DFT results

With PBEsol on r²SCAN geometries, we obtain for one impact of a neutral 25 eV Ar atom on aminated m-HfO2(001) holding bridging NH2 and bridging OH at 3.8 and 3.8 per nm² respectively (incident along the normal, aimed at a point 0.1 Å from the highest Hf atom, on a line that passes 1.90 Å from H 1.2 Å above the top and 1.82 Å from N 0.4 Å above the top, slab at 0 K, at the moment of the greatest force on the projectile) (remark: not checked against measurements; one trajectory, not a mean) a potential energy with respect to the substrate at rest and the projectile at infinite separation of 18.19 eV. Calculations on one impact of a neutral 35 eV Ar atom on rearranged amorphous Si3N4 with NH2 and NH groups (0 K slab, normal-incidence trajectory whose line lies 1.12 Å from N 4.2 Å under the top and 0.41 Å from Si 5.2 Å under the top, taken at the projectile's force maximum) with PBEsol on r²SCAN geometries (remark: not checked against measurements; one trajectory, not a mean; a learned potential made the glass) yield a potential energy with respect to the substrate at rest and the projectile at infinite separation of 13.59 eV. With r²SCAN, we obtain for one impact of a neutral 25 eV Ne atom on chlorine-terminated silicon (100) in the 2×1 reconstruction (one Cl at each end of every dimer) (incident along the surface normal, aim point 0.1 Å from the topmost Si, trajectory 0.75 Å from Cl (1.9 Å above the top) and 0.10 Å from a top Si, T = 0 K, at peak force on the projectile) (remark: not checked against measurements; one trajectory, not a mean) a potential energy with respect to the substrate at rest and the projectile at infinite separation of 12.24 eV. With r²SCAN+rVV10 on r²SCAN geometries, we obtain for one impact of a neutral 25 eV H atom on bare α-quartz SiO2(0001), closed by siloxane bridges (incident along the normal, aimed at a point 0.1 Å from the highest Si atom, on a line that passes 1.57 Å from O at the top and 1.51 Å from O 0.1 Å below the top, slab at 0 K, at the moment of the greatest force on the projectile) (remark: not checked against measurements; the pseudopotentials make the closest collision's repulsion too low; one trajectory, not a mean) a potential energy with respect to the substrate at rest and the projectile at infinite separation of 23.66 eV.